Calculated properties

N2TeZr2(11-20) (space group P63/mmc, hexagonal), slab thickness = 7.3 Å by PBEsol => ionization potential 5.00 eV
KCO2H(100) (space group Cmcm, orthorhombic), slab thickness = 11.7 Å by PBEsol => ionization potential 6.80 eV